Calculated properties

Formula; Space group; Case; Functional; Remark; Result
monoclinic HfO2; P2_1/c, no. 14; point defect C(i), lowest-energy configuration for each charge state; r2SCAN meta-GGA; "the supercell may bias an open shell's anisotropy; not checked against measurements"; "gradient of formation energy against tensile biaxial strain, (001) plane, charge +1, p-type limit (EF at VBM) -115 meV/%; dE_f/dε (uniaxial stress ∥ [100], tensile ε > 0, q = +1, EF = E_VBM) -11 meV/%"
sapphire (Al2O3); -; point defect Mn(Al), lowest-energy configuration for each charge state; HSE06 hybrid DFT; "the supercell may bias an open shell's anisotropy; not checked against measurements"; "gradient of formation energy against tensile biaxial strain, (001) plane, charge +1, p-type limit (EF at VBM) 52 meV/%; dE_f/dε (uniaxial stress ∥ [100], tensile ε > 0, q = +1, EF = E_VBM) 18 meV/%"
HfZrO4; Pc; Fe on Hf's site, an ordered alloy, in its lowest form at each charge; DD-r2SCAN; "the supercell may bias an open shell's anisotropy; not checked against measurements"; "gradient of formation energy against tensile biaxial strain, (001) plane, charge -1, p-type limit (EF at VBM) 28 meV/%; dE_f/dε (uniaxial stress ∥ [100], tensile ε > 0, q = -1, EF = E_VBM) 18 meV/%"
indium gallium zinc oxide (InGaZnO₄); P2/m; Tc-on-Ga substitution, chemically ordered cations, lowest-energy relaxed structure in each charge state; DD-r2SCAN; "the supercell may bias an open shell's anisotropy; not checked against measurements"; "gradient of formation energy against tensile biaxial strain, (001) plane, charge +2, p-type limit (EF at VBM) 75 meV/%; dE_f/dε (uniaxial stress ∥ [100], tensile ε > 0, q = +2, EF = E_VBM) 2 meV/%"
bixbyite In2O3; -; O(i)-O(i) complex, lowest-energy configuration for each charge state; DD-r2SCAN; "the supercell may bias an open shell's anisotropy; not checked against measurements"; "minimum dE_f/dε over defect orientations for biaxial tensile strain in the (001) plane, q = +1, EF at the VBM -221 meV/%; (dE_f/dε_∥)_max over orientations, (001) biaxial strain, tension positive, q = +1, EF = E_VBM -187 meV/%; strain sensitivity of the defect formation energy under [110] uniaxial tensile stress, signed minimum over orientations (q = +1, Fermi level at VBM) -138 meV/%; maximum strain derivative of the defect formation energy over orientations, uniaxial tension along [110], charge state +1, Fermi level at the VBM -15 meV/%"
beta-Si3N4; -; point defect Tc(Si), lowest-energy configuration for each charge state; HSE06 hybrid DFT; "the supercell may bias an open shell's anisotropy; not checked against measurements"; "gradient of formation energy against tensile biaxial strain, (001) plane, charge +1, p-type limit (EF at VBM) -128 meV/%; strain sensitivity of the defect formation energy under [100] uniaxial tensile stress, signed minimum over orientations (q = +1, Fermi level at VBM) -88 meV/%; maximum strain derivative of the defect formation energy over orientations, uniaxial tension along [100], charge state +1, Fermi level at the VBM 6 meV/%"
monoclinic ZrO2; P21/c; Ge on Zr's site, in its lowest form at each charge; HSE06 hybrid DFT; "the supercell may bias an open shell's anisotropy; not checked against measurements"; "gradient of formation energy against tensile biaxial strain, (001) plane, charge +1, p-type limit (EF at VBM) 188 meV/%; dE_f/dε (uniaxial stress ∥ [100], tensile ε > 0, q = +1, EF = E_VBM) 71 meV/%"
rock-salt MgO; -; V(Mg)-F(O) complex, lowest-energy configuration for each charge state; HSE06 hybrid DFT; "the supercell may bias an open shell's anisotropy; not checked against measurements"; "minimum dE_f/dε over defect orientations for biaxial tensile strain in the (001) plane, q = +1, EF at the VBM -61 meV/%; (dE_f/dε_∥)_max over orientations, (001) biaxial strain, tension positive, q = +1, EF = E_VBM -25 meV/%; strain sensitivity of the defect formation energy under [110] uniaxial tensile stress, signed minimum over orientations (q = +1, Fermi level at VBM) -29 meV/%; maximum strain derivative of the defect formation energy over orientations, uniaxial tension along [110], charge state +1, Fermi level at the VBM -12 meV/%"